Calculations on a neutral In vacancy (site 1 of 4) in In4Al3P6As (space group P1) (28-atom cell, from the pure elements) with PET-OMAD-S (machine-learned potential) yield a formation energy E_f of 3.98 eV.
Calculations on a neutral Al-on-B antisite defect in rhombohedral Ga2Al3BN6 (space group R3, No. 146) (48-atom supercell, elemental reference states) with HSE yield a formation energy E_f of -1.62 eV.
Calculations on a neutral P-on-As antisite defect in monoclinic B3PAsSb (space group Cm, No. 8) (36-atom supercell, elemental reference states) with r²SCAN+D3(BJ) (remark: doubtful: it includes the strain energy of another functional's geometry) yield a formation energy E_f of -0.57 eV.
With r²SCAN, we obtain for a neutral In-on-Au antisite defect (next to 1 Bi, 6 In and 1 Sn) in rhombohedral Au2In2SnBi (space group R3m, No. 160) (24-atom supercell, elemental reference states) a formation energy E_f of 1.14 eV.
Calculations on a neutral Pt-on-Hf antisite defect in trigonal Hf3PtAl3Ge2 (space group P31m, No. 157) (27-atom supercell, elemental reference states) with PET-OMAD-S (machine-learned potential) yield a formation energy E_f of 0.85 eV.
Calculations on a neutral As interstitial in Sc2AsTe (space group P63/mmc) (32-atom cell, from the pure elements) with r²SCAN+D3(BJ)-ATM yield a formation energy E_f of 3.72 eV.
With r²SCAN+rVV10, we obtain for a neutral Ca-site vacancy (next to 1 Ca, 3 La and 12 Ni) in rhombohedral Ca3LaNi8 (space group R3m, No. 160) (36-atom supercell, elemental reference states) a formation energy E_f of 0.39 eV.
Calculations on a neutral N interstitial defect in hexagonal SrMg3Ag2 (space group P6/mmm, No. 191) (36-atom supercell, elemental reference states) with MS-B86bl (remark: doubtful: it includes the strain energy of another functional's geometry) yield a formation energy E_f of -0.30 eV.
Calculations on a neutral Zn vacancy (site 4 of 4) in Cd2Zn4S3Se3 (space group P3m1) (48-atom cell, from the pure elements) with PET-OMat-S (machine-learned potential) yield a formation energy E_f of 2.88 eV.
Calculations on a neutral Li interstitial defect in triclinic In6GaSb7 (space group P1, No. 1) (28-atom supercell, elemental reference states) with PET-MAD-S 1.6 (machine-learned potential) yield a formation energy E_f of -0.76 eV.
With r²SCAN, we obtain for a neutral Ge-site vacancy (site 7 of 12) in rhombohedral SnGe12Si (space group R3m, No. 160) (42-atom supercell, elemental reference states) (remark: doubtful) a formation energy E_f of 2.76 eV.
With GGA-PBEsol, we obtain for a neutral Cu-site vacancy in rhombohedral Ba3Pt7Cu2 (space group R-3m, No. 166) (36-atom supercell, elemental reference states) a formation energy E_f of 0.86 eV.
Calculations on a neutral Cu-site vacancy in tetragonal CaAuCuGe2 (space group I-4m2, No. 119) (25-atom supercell, elemental reference states) with r²SCAN yield a formation energy E_f of 0.57 eV.
With rVV10, we obtain for a neutral Y-on-Sc antisite defect in orthorhombic Y3ScO6 (space group Cmc21, No. 36) (40-atom supercell, elemental reference states) (remark: doubtful: it includes the strain energy of another functional's geometry) a formation energy E_f of 0.51 eV.
With GGA-PBEsol, we obtain for a neutral Ta-site vacancy in tetragonal ordered TaW4.5Mo0.5 (space group I4/mmm, No. 139) (24-atom supercell, elemental reference states) a formation energy E_f of 4.43 eV.
With HSE, we obtain for a neutral Se-site vacancy (next to 3 Cu and 1 Pd) in orthorhombic PdCu2Se4 (space group Imma, No. 74) (28-atom supercell, elemental reference states) (remark: doubtful: it includes the strain energy of another functional's geometry) a formation energy E_f of 0.20 eV.
Calculations on a neutral Ag-on-Au antisite defect in tetragonal AuAg2 (space group I41/amd, No. 141) (supercell of 24 atoms, under silver-rich conditions) with r²SCAN+SOC (remark: doubtful: it includes the strain energy of another functional's geometry) yield a formation energy E_f of -0.04 eV.
With HSE, we obtain for a neutral Hf vacancy in HfSiC2 (space group P-4m2) (32-atom cell, from the pure elements) (remark: doubtful: it includes the strain energy of another functional's geometry) a formation energy E_f of 4.33 eV.
Calculations on a neutral Sn-on-Li antisite in LiSnAs (space group R-3m) (24-atom cell, from the pure elements) with PET-OMat-S+D3(BJ) (machine-learned potential) yield a formation energy E_f of 2.11 eV.
With DFT-LDA, we obtain for a neutral P vacancy (site 2 of 2) in Al7P2As3Sb2 (space group R3m) (56-atom cell, from the pure elements) (remark: doubtful: it includes the strain energy of another functional's geometry) a formation energy E_f of 3.59 eV.
With r²SCAN+D3(BJ), we obtain for a neutral Se interstitial in Hf4ZrSe6Te4 (space group P3m1) (45-atom cell, from the pure elements) a formation energy E_f of 1.46 eV.
Calculations on a neutral La-site vacancy (next to 2 C, 1 N and 3 O) in monoclinic La6CN2O3 (space group C2/m, No. 12) (36-atom supercell, elemental reference states) with r²SCAN+D3(BJ) yield a formation energy E_f of 3.79 eV.
Calculations on a neutral Rh vacancy in MgRh2Si (space group Fm-3m) (32-atom cell, from the pure elements) with r²SCAN yield a formation energy E_f of 1.33 eV.
With GGA-PBEsol, we obtain for a neutral O-site vacancy (site 1 of 3) in monoclinic SrHfP2O8 (space group C2/m, No. 12) (36-atom supercell, elemental reference states) a formation energy E_f of 4.65 eV.
With r²SCAN, we obtain for a neutral Ti vacancy (3-fold site) in Ti7As2S2 (space group Imm2) (33-atom cell, from the pure elements) a formation energy E_f of 2.57 eV.
Calculations on a neutral Sb vacancy (next to 5 Ga and 2 Sb) in InGa3AsSb3 (space group Cm) (32-atom cell, from the pure elements) with mBEEF (remark: doubtful: it includes the strain energy of another functional's geometry) yield a formation energy E_f of 0.61 eV.
Calculations on a neutral N-on-Br antisite defect in monoclinic Ba2CN2BrI (space group Cm, No. 8) (28-atom supercell, elemental reference states) with SevenNet-l3i5+D3(BJ) (machine-learned potential) yield a formation energy E_f of 6.26 eV.
With HSE, we obtain for a neutral Nb-site vacancy (next to 8 Nb) in tetragonal TaNb8 (space group I4/mmm, No. 139) (supercell of 27 atoms, under tantalum-rich conditions) (remark: doubtful: it includes the strain energy of another functional's geometry) a formation energy E_f of 3.11 eV.
Calculations on a neutral native B interstitial in monoclinic VB2F8 (space group C2/m, No. 12) (33-atom supercell, elemental reference states) with rVV10 yield a formation energy E_f of 2.94 eV.
With r²SCAN, we obtain for a neutral Sc-site vacancy in tetragonal ScMnPt2 (space group P4/mmm, No. 123) (32-atom supercell, elemental reference states) a formation energy E_f of 2.92 eV.
Calculations on a neutral Si interstitial in Ba3Ga4Si2 (space group C2/m) (27-atom cell, from the pure elements) with DFT-LDA (remark: doubtful: it includes the strain energy of another functional's geometry) yield a formation energy E_f of 0.79 eV.
Calculations on a neutral In-on-Ga antisite defect in monoclinic In2Ga2SnO8 (space group C2/m, No. 12) (39-atom supercell, elemental reference states) with r²SCAN yield a formation energy E_f of 0.70 eV.